Compound & Symmetry & System & Method & Result \\
\hline
Bi$_{3}$SbTe$_{6}$ & Cm & sheet, 1 layer & LDA & calculated E$_{g}$ (direct) 1.095 eV \\
alpha-Sn & Fd-3m & - & PW91 & average DOS within approximately ±0.4 eV of the Fermi level 0.111 states/eV per atom \\
VCoSi & Pnma & (100) surface, 11.8 Å film & PBEsol & calculated bandgap energy 0.0 eV \\
InAl$_{4}$P$_{3}$As$_{2}$ & R3m & - & PBE & direction-averaged hole mass m$_{h}$ (harmonic mean) 0.304 mₑ; VRH shear modulus G 40.42 GPa; aggregate Young's modulus Y (VRH) 102.0 GPa; single-crystal elastic constant C11 132.2 GPa; single-crystal elastic constant C12 44.31 GPa \\